vdW-DF2 predicts that bcc molybdenum has a density of states within about 0.4 eV of the Fermi energy of 0.732 states/eV per atom.
LDA predicts that rock-salt cadmium oxide (remark: doubtful) has a density of states within about 0.4 eV of the Fermi energy of 0.044 states/eV per atom.
PBEsol predicts that ThCr2Si2-type Co2ScSi2 has a density of states within about 0.4 eV of the Fermi energy of 0.553 states/eV per atom, a G_VRH of 97.49 GPa, an E_Hill of 245.9 GPa, a single-crystal elastic constant C11 of 272.2 GPa, a single-crystal elastic constant C12 of 124.9 GPa and a single-crystal elastic constant C13 of 112.1 GPa.
PBEsol predicts that Pt4Te3S in #121 has a density of states within about 0.4 eV of the Fermi energy of 0.297 states/eV per atom, a G_VRH of 16.50 GPa, an E_Hill of 46.98 GPa, a maximum zone-centre phonon frequency ω_max of the modelled cell of 310.4 cm-1 and a VRH Poisson's ratio of 0.424.
LDA gives TiHfC2 in #123 a density of states within about 0.4 eV of the Fermi energy of 0.164 states/eV per atom.
PBE gives AgZn2La3 in #164 a density of states within about 0.4 eV of the Fermi energy of 1.013 states/eV per atom.
rSCAN gives AlPb in P4/mmm (remark: doubtful) a density of states within about 0.4 eV of the Fermi energy of 0.520 states/eV per atom.
PBEsol predicts that theta-tantalum nitride has a density of states within about 0.4 eV of the Fermi energy of 0.059 states/eV per atom.
r²SCAN gives Ba (barium) in #139 a density of states within about 0.4 eV of the Fermi energy of 1.419 states/eV per atom, a direction-averaged ωp of 2.902 eV, a directionally averaged resistivity–mean free path product of 25.38 10⁻¹⁶ Ω m² and a ΔE vs. BCC of 0.25 meV/atom.
LAK gives body-centered cubic tungsten a density of states within about 0.4 eV of the Fermi energy of 0.375 states/eV per atom.
r²SCAN gives AlB2-type vanadium diboride in #191 a density of states within about 0.4 eV of the Fermi energy of 0.362 states/eV per atom.
PBE predicts that VTa in #221 has a density of states within about 0.4 eV of the Fermi energy of 1.573 states/eV per atom and an alloy formation energy referenced to the Im-3m phases of vanadium and tantalum of 20.68 meV/atom.